ZrSi2 in Cmcm, O migration by the interstitial mechanism; r2SCAN+rVV10 on rescaled r2SCAN geometries (remark: not checked against measurements; an unconverged hop may be higher); migration energy for three-dimensional diffusion excluding zero-point energy 1.42 eV; E_m for 3D diffusion (incl. r2SCAN ZPE) 1.40 eV
non-crystalline In-Ga oxide of metal composition In:Ga = 1:1, In atom (neighbours O at 2.01, 2.02, 2.11, 2.12 and 2.45 Å; nearest metal Ga at 3.04 Å), non-defective cell, melt-quench realization 7; r2SCAN (remark: not checked against measurements; a learned potential made the glass); initial-state In 1s binding energy relative to the average for indium in the defect-free film 0.05 eV
zinc-blende InP, (S_P–v_In) defect complex, most stable geometry for each charge state; DD-r2SCAN (remark: the spin is unsure); acceptor ionization energy (0/1−) 0.45 eV; shift per unit pressure of the (0/-1) defect level measured from the valence band edge, E_T − E_V -39 meV/GPa; pressure coefficient of E_C − ε(0/-1) 126 meV/GPa
one Nb adatom at the A step of Ag(111), the step with a square microfacet; r2SCAN+rVV10 (remark: this method missed its lab check on metal adatoms; the adatom is metastable, as it's lower once it enters or rearranges the surface); adsorption energy at the base of the step, with respect to an isolated atom (negative means binding) -3.518 eV
hydroxylated monoclinic HfO2(001), with 7.6 bridging OH per nm², ordered monolayer of the aminosilane C16H37NSi (O-H* + R-SiMe2(NMe2) → O-SiMe2R* + HNMe2, R = dodecyl), 2.53 molecules per nm², 2 per cell; r2SCAN+rVV10 on rev-vdW-DF2 geometries (remark: this kind of calculation missed its lab check; such changes were mostly too negative); Φ_coated − Φ_uncoated (step in E_vac at zero band bending) -0.32 eV
alpha-GaN, (O_N–v_N) defect complex, N↑ − N↓ equivalent to 0 μB at q = +2 and 1 μB at q = +1, higher-lying local minimum at q = +2; HSE06 (remark: the pair isn't bound at some charges; such barriers missed their lab check, and real ones can be far lower); Marcus barrier for electron capture in charge state +2 0.00 eV; classical activation energy for hole capture at charge +1, from the CC diagram 1.03 eV; Marcus-theory energy barrier to hole capture, initial charge +1 0.99 eV
(Ca, W) co-doped monoclinic ZrO2 (P21/c) with 6.25% Ca and 6.25% W on the cation sites, cell and ions relaxed to zero stress, single Zr28Ca2W2O64 SQS cell; HSE06 on r2SCAN+rVV10 geometries (remark: not checked against measurements); computed electronic band gap (counting any defect levels) 3.97 eV
amorphous In-Ga-Zn oxide (In:Ga:Zn = 2:3:1), O atom (bonded to 3 Ga at 1.84 to 2.32 Å), defect-free, quenched sample 4; LAK on r2SCAN geometries (remark: such values missed their lab check; a learned potential made the glass); ¹⁷O QCC (C_Q) 4.77 MHz
short-circuited Pt(111)/Hf0.5Zr0.5O2(111)/Pt(111) capacitor with the film in the ferroelectric Pca2_1 phase, 6 cation planes thick, ordered alloy, fcc Pt strained to fit the film, abrupt single-domain model, polarization counted from cubic fluorite, with 1/2 N added for each outermost cation at its top interface, polarized toward the top interface; RPBE on r2SCAN+rVV10 geometries (remark: not checked against measurements; an electrode reconstructed; an electrode reconstructed in the reference capacitor); shift in the top-electrode electron injection barrier, referenced to the stoichiometric interface -0.28 eV
bare m-ZrO2(001) surface, ordered monolayer of the phosphonic acid C12H27O3P (R-PO(OH)2 → RPO3H* + H*, R = dodecyl, H* on a surface anion), 3.73 molecules per square nanometre, with 1 in the computational cell; rev-vdW-DF2 (remark: this kind of calculation missed its lab check; includes a rearrangement of the surface); d_SAM (top uncoated-surface atom to top adsorbate atom, excl. H) 12.1 Å
Al(CH3CH(CH2)CH3)(Me-amd) adsorbed on Al-terminated NiAl(100), Me-amd: N,N'-dimethylacetamidinate; rev-vdW-DF2; shortest aluminum-aluminum bond from adsorbate to surface 2.59 Å; smallest bond length between N of the adsorbate and Al of the surface 1.98 Å; smallest bond length between C of the adsorbate and Al of the surface 2.12 Å; Al–C bond length in the adsorbate 2.00 Å; max. C-C bond length (adsorbate) 1.54 Å; Al–N bond length in the adsorbate 2.03 Å
O_i defect in amorphous In-Ga oxide, cation ratio In:Ga = 3:1, site hosting a peroxo group at defect charge 0, one O neighboring Ga at 2.07 Å and In at 2.25 and 2.61 Å, its partner In at 2.05 and 2.19 Å, Fermi level at the bottom of the conduction band, with respect to 1/2 O2; DD-PBE0 (remark: a learned potential made the glass; not checked against measurements, and a related check on crystals missed; one site in one model; includes a lasting rearrangement of the glass); defect formation energy, q = -2 -0.77 eV
4H-SiC, Ca_Si defect, 4H, Si(k) site, q = -1, S = 1/2, approx. Cs symmetry; DD-PBE0 on HSE06 geometries; N↑ − N↓ summed over all C atoms 0.90 electrons; N↑ − N↓ summed over all Ca atoms 0.07 electrons; N↑ − N↓ summed over all Si atoms 0.04 electrons
polar orthorhombic (Pca21) ZrO2 with Er on 6.25% of the cation sites and compensating vacancies on 1.56% of the O sites, (111) film at -2% biaxial strain, one quasi-random Zr30Er2O63 cell, uniform polarization reversal with oxygen crossing the cation planes, through Pbcm; r2SCAN+rVV10 (remark: this method missed its lab check; real films switch at far lower fields); ideal coercive field from the steepest point of the switching energy profile, forward 14.2 MV/cm; intrinsic coercive field from the maximum slope of the switching path, backward 12.6 MV/cm
amorphous Ga-Zn oxide (Ga:Zn = 1:5), O atom (bonded to 4 Zn; 3.95 Å from the defect) at an O vacancy holding one H (charge -1; as H on metal; the missing O was bonded to 1 Ga and 3 Zn; nearest metals Ga at 1.6 Å, Zn at 1.7 Å, Zn at 2.1 Å, Zn at 2.2 Å and Zn at 3.0 Å); r2SCAN (remark: not checked against measurements; a learned potential made the glass; it may ionize in a larger cell; metals trap two of the electrons, and in HSE06 such forms are almost never as stable as charge +1; without the cell's charged background, about 0.2 eV higher per unit of positive charge; with the core hole its sign may differ); initial-state O 1s binding energy relative to the average for oxygen in the defect-free film 0.01 eV; initial-state O 1s core-level binding energy shift relative to the same atom in the defect-free structure -0.10 eV
amorphous In-Ga-Zn-O (In:Ga:Zn = 1:2:1), O atom (bonded to 1 In and 2 Ga; 3.25 Å from the defect) at an O vacancy (charge 0; the missing O was bonded to 1 In, 1 Ga and 1 Zn; nearest metals Ga at 1.6 Å, Zn at 1.8 Å, In at 2.5 Å, Zn at 3.2 Å and Ga at 3.3 Å); r2SCAN (remark: such values missed their lab check; a learned potential made the glass); ¹⁷O QCC (C_Q) 6.17 MHz; EFG asymmetry parameter η 0.32
*IrF6 → *IrF5 + *F on Ir(111) predosed with boron to 21.3 atoms nm⁻², cell cross-section 1.03 nm^2; r2SCAN+rVV10//rev-vdW-DF2 (remark: the same calculation in rev-vdW-DF2 missed its lab check on clean surfaces' barriers; the surface itself rearranges; an adsorbed state may be short-lived; the search may have missed a lower arrangement of the layer); activation energy from the adsorbed reactant 0.04 eV
TaSi2 in P6_222, #180, vacancy-mediated migration of Ca, occupying the Si lattice site, associated with a missing Si atom; PBEsol on r2SCAN geometries (remark: not checked against measurements); solute–vacancy binding energy (positive = attractive) 1.44 eV
reaction Al(CH3)* → Al* + CH3* on Al-terminated Al3Ta(110) precovered with 17.2 Al per nm², cell cross-section 1.4 nm^2; RPBE//rev-vdW-DF2 (remark: this method puts whole depositions too far uphill; the surface itself rearranges); surface reaction energy ΔE, each adsorbate in its own cell 0.63 eV
BeTe in F-43m, #216, mode I cleavage on (110), cleavage across an interplanar gap of 2.00 Å, exposing Be and Te atoms on each side; r2SCAN; unrelaxed E_sep (opening δ = 1.4 Å) 1.243 J/m^2; unrelaxed E_sep (opening δ = 1.9 Å) 1.464 J/m^2; unrelaxed E_sep (opening δ = 2.6 Å) 1.594 J/m^2; unrelaxed E_sep (opening δ = 3.6 Å) 1.653 J/m^2; rigid separation energy in the large-separation limit 1.674 J/m^2
non-crystalline SiO2 with 1 mol of OH per 6 mol of Si (simulation cell Si36O75H6), reaction Si-O + HBr → Si-Br + H-O of one molecule with one Si-O bond, one bond chosen as representative, 1.61 Å long, coordination 4 O at the attacked Si and 2 Si at the leaving O, angle at that O 170°; PBE0-D3(BJ) on r2SCAN+rVV10 geometries (remark: barely checked against measurements; the glass is a bond-switching model; probably about 0.2 eV too low, to judge by coupled cluster on molecules; the attacked bond doesn't fully break; a higher saddle may lie on the way); TS energy (relative to the isolated molecule and bare glass) 1.86 eV; barrier to reaction from the molecule's energetically most favourable state beside the bond 2.09 eV
the aqueous half-reaction [Cu(NH3)(H2O)5]³⁺ + e⁻ ⇌ [Cu(NH3)(H2O)4]²⁺ + H2O; ωB97M-V/SMD//B3LYP-D4 with 12 explicit outer waters (remark: the method's mean absolute error on like measurements is 0.19 V; a structure keeps a stray imaginary mode); standard redox potential (vs. SHE) 2.84 V
reaction Co(acac)3* + H* → Co(acac)2* + Hacac* on Co/Si-terminated CoSi2(110), Hacac: acetylacetone (enol), acac: acetylacetonate; RPBE//rev-vdW-DF2 (remark: only an estimate, as no saddle converged); E_a relative to separately adsorbed reactants 0.78 eV
bare Cu(111), intact adsorbed AlMe2(OiPr), coverage 0.67 per nm²; r2SCAN on r2SCAN+rVV10 geometries; adsorbate-modified work function 4.43 eV